transition-state theory on RPBE//r²SCAN+rVV10 gives the reaction O-Cr(acac)2* + H2O → O-Cr(OH)(acac)* + Hacac (co-reactant's ligand exchange; following O-H* + Cr(acac)3 → O-Cr(acac)2* + Hacac; the grafted Cr is bonded to one O and one OH of the surface) on silanol-terminated SiO2(101) in the α-cristobalite structure, α_OH = 4.9 OH/nm² (single silanols only) (1.63 nm² cell) (remark: r2SCAN+rVV10 missed its lab check on barriers; a lower path may exist; the products lie above the transition state; the saddle may be that of another motion) a log rate (base 10, s⁻¹ per free site) with the gas at 1 Torr as the initial state, at 100 °C of -9.0, a log rate (base 10, s⁻¹ per free site) with the gas at 1 Torr as the initial state, at 200 °C of -6.8, a log rate (base 10, s⁻¹ per free site) with the gas at 1 Torr as the initial state, at 300 °C of -5.3, a log rate (base 10, s⁻¹ per free site) with the gas at 1 Torr as the initial state, at 400 °C of -4.3, a common logarithm of the rate constant in s⁻¹ for the adsorbed reactant to cross the barrier at 100 °C of -1.9 and a common logarithm of the rate constant in s⁻¹ for the adsorbed reactant to cross the barrier at 200 °C of 1.2.